Calculated properties

crystal	symmetry	case	method	result
inverse perovskite AuK3O (210)	-	terminated by a half-occupied layer of KAu over K2O, from the bulk band edges	r²SCAN+rVV10	electron affinity 1.9 eV
WMo3	R-3m	neutral W vacancy, W-rich	DFT-r2SCAN	unrelaxed formation energy 3.41 eV; change of net moment 0.0 μB
AlO3Sc perovskite (100)	Pnma	terminated by 2 O over Sc, from the bulk band edges	DFT-r2SCAN	electron affinity 1.9 eV
Ba3OS2 (10-11)	P-3m1	terminated by a half-occupied layer of Ba over S, Ba and O	r²SCAN+rVV10	filled surface states above valence top 0.24 eV; tensile surface stress averaged over directions 0.3 N/m